monoclinic Be3HCl5 (Cc, No. 9), gap: HSE06 by the Bethe-Salpeter equation (on r2SCAN's bands) => binding energy of the lowest singlet exciton by the Bethe-Salpeter equation 1.805 eV, height of the first bright exciton above the lowest singlet 276 meV, total oscillator strength of the first bright exciton 0.39 per nm³, best-polarised oscillator strength of the first bright exciton 1.2 per nm³, height of the lowest singlet exciton above the lowest triplet 265.4 meV
quartz-type boron phosphate (P3121, No. 152) by the Bethe-Salpeter equation (on r2SCAN's bands) => binding energy of the lowest singlet exciton by the Bethe-Salpeter equation 1.163 eV, separation of the lowest singlet from the first that isn't dark 78 meV, height of the lowest singlet exciton above the lowest triplet 471.4 meV